Calculated properties

With PET-OMAD-S (machine-learned potential), we obtain for Zn2Cd2S3Se [P3m1, No. 156] (under biaxial strain of -1.5% in the (0001) plane) an energy relative to the unstrained cell of 3.593 meV/atom and a mean in-plane stress, positive in tension of -1.709 GPa.

With CHGNet 0.3.0 (machine-learned potential), we obtain for InGaScAlO6 [R3] (+1% uniaxial strain along [0001], other dimensions held) an energy relative to the unstrained cell of 0.724 meV/atom and a uniaxial stress, positive in tension of 2.113 GPa.

Calculations on MoWS2Se2 [P3m1, No. 156] (under biaxial strain of +1% in the (0001) plane) with PBE+D3(BJ) yield an energy relative to the unstrained cell of 2.799 meV/atom and a mean in-plane stress, positive in tension of 2.505 GPa.

Calculations on Ni3CoGeSi3 [Pm, No. 6] (under biaxial strain of +1% in the (010) plane) with GFN1-xTB (tight binding) (remark: doubtful: it relaxed to a cell whose proportions differ from the given one's by over 8%) yield an energy relative to the unstrained cell of 0.935 meV/atom and a mean in-plane stress, positive in tension of 1.250 GPa.

With PET-MAD-S 1.6 (machine-learned potential), we obtain for TiTaW6 [Pmmm] (+0.8% biaxial strain in the (001) plane) an energy relative to the unstrained cell of 2.213 meV/atom and a mean in-plane stress, positive in tension of 2.673 GPa.

With r2SCAN meta-GGA, we obtain for SiGe5N8 [Pm, No. 6] (under biaxial strain of -0.75% in the (010) plane) an energy relative to the unstrained cell of 2.031 meV/atom and a mean in-plane stress, positive in tension of -3.351 GPa.

With GFN1-xTB (tight binding), we obtain for Ga3In2As5 [R3m, No. 160] (under biaxial strain of +1% in the (0001) plane) an energy relative to the unstrained cell of 1.527 meV/atom and a mean in-plane stress, positive in tension of 0.969 GPa.

With PET-OMat-S (machine-learned potential), we obtain for defect chalcopyrite Al2CdTe4 (under biaxial strain of -1.5% in the (001) plane) an energy relative to the unstrained cell of 1.637 meV/atom and a mean in-plane stress, positive in tension of -0.543 GPa.

Calculations on Sn2Ag3Pd3 [Pmm2, No. 25] (+3% equibiaxial strain in (001), other strain components zero) with DFT (PBE) (remark: doubtful) yield an energy relative to the unstrained cell of 21.33 meV/atom.

Calculations on Al4P3Sb [Cm, No. 8] ([010]–[001] shear strain: +1.2%) with GFN1-xTB (tight binding) yield an energy relative to the unstrained cell of 0.345 meV/atom and a shear stress of 0.420 GPa.

Calculations on Al2CuAg [Pmm2, No. 25] (uniaxial [001] strain of +1.5%) with EAM (force field) (remark: doubtful: it relaxed to a cell whose proportions differ from the given one's by over 8%) yield an energy relative to the unstrained cell of 1.233 meV/atom and a uniaxial stress, positive in tension of 1.668 GPa.

With r2SCAN meta-GGA, we obtain for W3Ge2Si4 [Cm, No. 8] (under biaxial strain of +2.25% in the (100) plane) an energy relative to the unstrained cell of 22.38 meV/atom and a mean in-plane stress, positive in tension of 11.02 GPa.

Calculations on monoclinic WO3 [P21/c] (-0.8% biaxial strain in the (001) plane) with DFT (PBEsol) yield an energy relative to the unstrained cell of 0.393 meV/atom and a mean in-plane stress, positive in tension of -0.281 GPa.

Calculations on Ge3Si [R-3m] (+1% biaxial strain in the (0001) plane) with GFN1-xTB (tight binding) yield an energy relative to the unstrained cell of 2.063 meV/atom and a mean in-plane stress, positive in tension of 1.389 GPa.

Calculations on Cs2LuAgI6 [Fm-3m] (+1.5% shear strain between [110] and [001]) with revPBE+D3(BJ) yield an energy relative to the unstrained cell of 0.056 meV/atom and a shear stress of 0.075 GPa.

Calculations on Bi2GaIn [R3m, No. 160] (under biaxial strain of -1.6% in the (0001) plane) with PET-MAD-S 1.6 (machine-learned potential) yield an energy relative to the unstrained cell of 4.613 meV/atom and a mean in-plane stress, positive in tension of -1.325 GPa.

With MACE-MPA-0 (machine-learned potential), we obtain for TaNb2VO8 [P2/m, No. 10] (uniaxial [100] strain of -1%) an energy relative to the unstrained cell of 0.369 meV/atom and a uniaxial stress, positive in tension of -0.952 GPa.

Calculations on GeSc2SeTe3 [Imm2, No. 44] (uniaxial [010] strain of -1.6%) with DFT (PBE) yield an energy relative to the unstrained cell of 2.736 meV/atom and a uniaxial stress, positive in tension of -1.998 GPa.

With GFN1-xTB (tight binding), we obtain for willemite-II silicon nitride (uniaxial [001] strain of +3%) an energy relative to the unstrained cell of 5.739 meV/atom and a uniaxial stress, positive in tension of 6.012 GPa.

With PBE+D3(BJ)-ATM, we obtain for InScN2 [P4/mmm, No. 123] (uniaxial [001] strain of +3%) an energy relative to the unstrained cell of 7.110 meV/atom and a uniaxial stress, positive in tension of 6.047 GPa.

With DFT (PBEsol), we obtain for CsK2 [P63/mmc] (-3% biaxial strain in the (0001) plane) (remark: doubtful) an energy relative to the unstrained cell of 6.901 meV/atom.

With SevenNet-0 (machine-learned potential), we obtain for V3TiO8 [P2/m, No. 10] (under biaxial strain of +0.5% in the (001) plane) an energy relative to the unstrained cell of 0.354 meV/atom and a mean in-plane stress, positive in tension of 1.091 GPa.

With rigid-ion Morse (force field), we obtain for Ba2TiSnO6 [P4mm] (-0.5% biaxial strain in the (001) plane) (remark: doubtful) an energy relative to the unstrained cell of 0.559 meV/atom and a mean in-plane stress, positive in tension of -1.348 GPa.

Calculations on WTi4C5 [R-3m, No. 166] (+2% axial strain along [0001] at fixed cross-section) with SevenNet-0 (machine-learned potential) yield an energy relative to the unstrained cell of 4.970 meV/atom and a uniaxial stress, positive in tension of 7.598 GPa.